[DFT (LDA)] NaGaGeO4 [I-4], neutral F interstitial (F_i), 35-atom cell: total spin moment ms of the cell = 1 μ_B, maximum local spin moment = 0.667 μ_B
[DFT-PBEsol] ilmenite-type zinc metatitanate, Hf incorporated on the Zn sublattice (Hf_Zn), 12.5% Hf: total spin moment ms of the cell = 2 μ_B, maximum local spin moment = 0.226 μ_B
[DFT (r2SCAN)] FePO4 (iron(III) phosphate) [P-1], neutral Li interstitial (Li_i), 36-atom cell (remark: doubtful): total spin moment ms of the cell = 0.173 μ_B, maximum local spin moment = 3.981 μ_B
[DFT (LDA)] hexagonal perovskite Ba5Nb4O15, P incorporated on the O sublattice (P_O) (site 3 of 3), 1 in 15 (remark: doubtful): total spin moment ms of the cell = 0.125 μ_B, maximum local spin moment = 0.084 μ_B
[r2SCAN+rVV10] nevskite (bismuth monoselenide), Si incorporated on the Bi sublattice (Si_Bi) (site 2 of 3), 5.56% Si (remark: doubtful: the moment doesn't fit the electron count, so bands are partly filled on this k-mesh): total spin moment ms of the cell = 0.556 μ_B, maximum local spin moment = 0.067 μ_B
[LDA+U] CuSiO3 (copper(II) metasilicate) [Pmma], Al incorporated on the Si sublattice (Al_Si), 25% Al (remark: not the ground state): total spin moment ms of the cell = 3 μ_B, maximum local spin moment = 0.580 μ_B
[DFT-PBEsol] KNa2YI6 [R3], neutral H interstitial (H_i), 30-atom cell: total spin moment ms of the cell = 1 μ_B, maximum local spin moment = 0.135 μ_B
[r2SCAN+D3(BJ)] epsilon-indium(II) selenide, Sn incorporated on the Se sublattice (Sn_Se) (site 1 of 2), 1 in 16 (remark: doubtful: the moment doesn't fit the electron count, so bands are partly filled on this k-mesh): total spin moment ms of the cell = 1.778 μ_B, maximum local spin moment = 0.438 μ_B
[r2SCAN+D4] Fr2NaTlF6 [Fm-3m], neutral Fr vacancy, 40-atom cell: total spin moment ms of the cell = 1 μ_B
[r2SCAN+rVV10] Ca2Ga2O5 [Ima2], Ge incorporated on the O sublattice (Ge_O) (4-fold site), 1 in 20: total spin moment ms of the cell = 2 μ_B, maximum local spin moment = 0.599 μ_B
[DFT-PBEsol] Ca6PtO8 [Fm-3m], neutral Li interstitial, 30-atom cell (remark: doubtful): total spin moment ms of the cell = 1 μ_B, maximum local spin moment = 0.496 μ_B
[DFT (r2SCAN)] wolframite-type magnesium wolframate, Re incorporated on the W sublattice (Re_W), 1 in 4: total spin moment ms of the cell = 1 μ_B
[LDA+U] MgZrSi2O7 [C2], neutral Si vacancy, 33-atom cell: total spin moment ms of the cell = 4 μ_B, maximum local spin moment = 0.808 μ_B
[optPBE-vdW] cubic BaSnO3 [Pm-3m], Ga substituting for Sn, 1 in 8 (remark: doubtful): total spin moment ms of the cell = 0.000 μ_B, maximum local spin moment = 0.000 μ_B
[hybrid DFT (HSE06)] Nb4Cr4CN3 [Amm2], neutral antisite Cr on the Nb sublattice (Cr_Nb) (next to 5 N), 24-atom cell (remark: doubtful): total spin moment ms of the cell = 2.997 μ_B, maximum local spin moment = 2.800 μ_B
[OFR2] InAl3BAs5 [R3m], Pb incorporated on the In sublattice (Pb_In), 1 in 4 (remark: doubtful: the moment doesn't fit the electron count, so bands are partly filled on this k-mesh): total spin moment ms of the cell = 0.555 μ_B, maximum local spin moment = 0.073 μ_B
[PBEsol+U] HCoOCl [P6_3mc], Fe incorporated on the Co sublattice (Fe_Co), 25% Fe (remark: doubtful: the cell isn't fully relaxed): total spin moment ms of the cell = 13 μ_B, maximum local spin moment = 3.875 μ_B
[WC] Ga6P5Sb [P3m1], neutral Ga vacancy defect (Vac_Ga) (site 5 of 6), 48-atom cell (remark: doubtful: the moment doesn't fit the electron count, so bands are partly filled on this k-mesh): total spin moment ms of the cell = 0.535 μ_B, maximum local spin moment = 0.037 μ_B
[rVV10] InGa5S6 [P3m1], Ge substituting for In, 1 in 4 (remark: doubtful: the moment doesn't fit the electron count, so bands are partly filled on this k-mesh): total spin moment ms of the cell = 0.556 μ_B, maximum local spin moment = 0.089 μ_B
[r2SCAN+rVV10] indium orthovanadate-I, P incorporated on the O sublattice (P_O) (site 1 of 5), 1 in 32: total spin moment ms of the cell = 1 μ_B, maximum local spin moment = 0.364 μ_B
[SCAN] Hf2SSe3 [P3m1], Ta incorporated on the Hf sublattice (Ta_Hf) (next to 3 S and 3 Se), 1 in 8 (remark: doubtful): total spin moment ms of the cell = 1 μ_B, maximum local spin moment = 0.501 μ_B
[PBEsol+SOC] AuO [P2_1/c], N incorporated on the O sublattice (N_O), 1 in 16 (remark: doubtful: the moment doesn't fit the electron count, so bands are partly filled on this k-mesh): total spin moment ms of the cell = 0.876 μ_B, maximum local spin moment = 0.420 μ_B, maximum absolute local orbital moment = 0.052 μ_B
[r2SCAN+D3(BJ)] YTiSi2O7 [C2], neutral O vacancy defect (Vac_O) (site 4 of 4), 33-atom cell: total spin moment ms of the cell = 3 μ_B, maximum local spin moment = 0.769 μ_B
[vdW-DF2] Zn4S3Te [Amm2], Sb incorporated on the Te sublattice (Sb_Te), 1 in 4 (remark: doubtful): total spin moment ms of the cell = 0.259 μ_B, maximum local spin moment = 0.101 μ_B
[hybrid DFT (HSE06)] cubic monocalcium silicate perovskite [Pm-3m], Y incorporated on the Ca sublattice (Y_Ca), 12.5% Y (remark: doubtful): total spin moment ms of the cell = 0.250 μ_B, maximum local spin moment = 0.025 μ_B
[DFT (r2SCAN)] Ba3Hf2MnO9 [P-3m1], neutral Hf vacancy, 30-atom cell (remark: doubtful: the moment doesn't fit the electron count, so bands are partly filled on this k-mesh): total spin moment ms of the cell = 5.4 μ_B, maximum local spin moment = 2.739 μ_B
[r2SCAN+D4] Ga2Te2BrI [Cm], neutral Te-on-I antisite, 36-atom cell: total spin moment ms of the cell = 1 μ_B, maximum local spin moment = 0.409 μ_B
[r2SCAN+rVV10] LaLuSc2O6 [Imm2], Mg incorporated on the Sc sublattice (Mg_Sc), 1 in 6: total spin moment ms of the cell = 0.943 μ_B, maximum local spin moment = 0.201 μ_B
[v2-sregTM] MgAl2Se4 [P-42m], As incorporated on the Se sublattice (As_Se), 1 in 16: total spin moment ms of the cell = 0.993 μ_B, maximum local spin moment = 0.350 μ_B
[r2SCAN+rVV10] FrCoF3 [P6_3/mmc], Cu incorporated on the Co sublattice (Cu_Co), 1 in 6: total spin moment ms of the cell = 16 μ_B
[DFT-PBEsol] Sr2TiPtO6 [I4/m], Ga incorporated on the Pt sublattice (Ga_Pt), 1 in 4 (remark: doubtful: the moment doesn't fit the electron count, so bands are partly filled on this k-mesh): total spin moment ms of the cell = 0.550 μ_B, maximum local spin moment = 0.101 μ_B
[TASK] SO3 [P21/c], Cu substituting for S, 1 in 8: total spin moment ms of the cell = 3 μ_B, maximum local spin moment = 1.184 μ_B